DFT results

[r2SCAN+rVV10] amorphous SiO2 with 1.4 free OH per nm², etch step (*O)2Si(OH)2 + H2O(g) → (*O)Si(OH)3 + *OH (H2O breaking the Si-O back bond; once the site has reacted with 1 H2O), at the Si that starts bonded to O at 1.61, O at 1.63, O at 1.63 and O at 1.64 Å, whose 1.61 Å bond breaks, 1.45 nm² cell (remark: one patch of a glass that a learned potential made; one site of one small amorphous model; the surface is metastable, as it has a lower form): calculated E_gap (thin slab, incl. surface states, before reaction) = 6.00 eV, calculated bandgap of the thin slab with surface states in the adsorbed-product configuration = 5.78 eV